Computed values

reaction Ru(acac)2(CO)2* → Ru(acac)(CO)2* + acac* on Ru(0001) precovered with 1.9 acac per nm², 1.59 nm² cell, acac: acetylacetonate by harmonic transition-state theory on optB88-vdW//rev-vdW-DF2 (remark: the same calculation in rev-vdW-DF2 missed its lab check on clean surfaces' barriers; a lower path may have been missed; any barrier to entering the layer is left out; DFT didn't follow the whole path; may be too fast, as any rise to the separated fragments isn't counted) => log₁₀ of the reaction probability per gas-surface collision at 300 °C, without blocking by the layer 0.0
the reaction CH3OH* → CH3O* + H* on Mo(110) precovered with 1.7 PhEt per nm², 1.75 nm² cell, PhEt: ethylbenzene by harmonic transition-state theory on r2SCAN+rVV10//rev-vdW-DF2 (remark: the same calculation in rev-vdW-DF2 missed its lab check on clean surfaces' barriers; the search may have missed a lower arrangement of the layer; any barrier to entering the layer is left out) => log₁₀ of the reaction probability per gas-surface collision at 300 °C, without blocking by the layer 0.0